First-principles data

crystal & space group & case & functional & remark & result \\
\hline
Nd2LiO3H(010) surface & Immm & t_film = 7.3 Å & PET-OMat-S (machine-learned potential) & - & surface energy 0.91 J/m2 \\
NiY2N2 & I4/mmm & Mn_Ni, on 1 of 5 sublattice sites & r2SCAN & - & lattice constant a 3.451 Å; lattice constant c 12.15 Å; mean distance from the doped site to its 2 nearest neighbours 1.914 Å; change in volume per atom 1.380 % \\
Pt8Zr & I4/mmm & - & SevenNet-0 (machine-learned potential) & - & volume 16.2 Å³/atom \\
CdRbKCl2Br2 & Cmcm & - & vdW-DF-cx & doubtful: it includes the strain energy of another functional's geometry & energy of mixing from Rb2CdCl2Br2 and K2CdCl2Br2 in the I4/mmm structure 1.100 meV/atom \\
stannite-type SnHgCu2Se4 & - & Bi_Sn, on 1 of 5 sublattice sites & HSE06 & doubtful: it includes the strain energy of another functional's geometry & substitution energy 1.49 eV \\
Sn2SrAs2 & R-3m & Au_Sn, on 1 of 14 sublattice sites & PBEsol & - & computed gap between filled and empty levels 0.000 eV \\
NiCo2Rh(11-20) surface & P3m1 & t_film = 5.1 Å & HSE06 & - & density of states within about 0.2 eV of the Fermi level 0.322 states/eV per atom; spin polarisation near the Fermi level -14.77 %; largest spin moment on one atom 2.218 μB \\
Ag2SrSiTe3Se & P1 & - & r2SCAN & - & lattice constant a 6.658 Å; lattice constant b 6.800 Å; lattice constant c 6.815 Å; density 5.556 g/cm³; mean distance to the nearest neighbour 2.612 Å; mean distance from Ag to its 5 nearest neighbours 2.907 Å \\
Hf2NiSi3 & Fmmm & - & r2SCAN & - & density of states within about 0.4 eV of the Fermi level 0.238 states/eV per atom \\
B2 uranium arsenide(110) surface & - & t_film = 7.3 Å & r²SCAN+SOC & - & density of states within about 0.2 eV of the Fermi level 0.928 states/eV per atom; largest spin moment on one atom 2.774 μB; largest orbital moment on one atom, in size 1.183 μB \\
cotunnite (lead(II) chloride) & Pnma & (110) slab, t_film = 7.2 Å & PBEsol & - & electron affinity 3.23 eV \\
Bi2Ba5O2 & P4/mmm & V_Bi^{0} (8-fold site), calculated in a cell of 36 atoms & HSE06 & doubtful: the moment doesn't fit the electron count, so bands are partly filled on this k-mesh & computed widest gap near the Fermi level 0.259 eV; computed gap between filled and empty levels 0.000 eV; net spin moment of the cell 0.750 μB; largest spin moment on one atom 0.013 μB \\